Calculated properties

* Sc2CuZn2 (C2/m, monoclinic): DFT (r2SCAN) 44 component of the elastic stiffness tensor in Voigt notation 73.9 GPa, 55 component of the elastic stiffness tensor in Voigt notation 55.8 GPa, 66 component of the elastic stiffness tensor in Voigt notation 5.8 GPa, 15 component of the elastic stiffness tensor in Voigt notation -9.0 GPa, 25 component of the elastic stiffness tensor in Voigt notation 5.2 GPa, 35 component of the elastic stiffness tensor in Voigt notation 0.8 GPa
* SrAuAl (P213): DFT (r2SCAN) 11 component of the elastic stiffness tensor in Voigt notation 70.4 GPa, 12 component of the elastic stiffness tensor in Voigt notation 47.5 GPa, 44 component of the elastic stiffness tensor in Voigt notation 22.9 GPa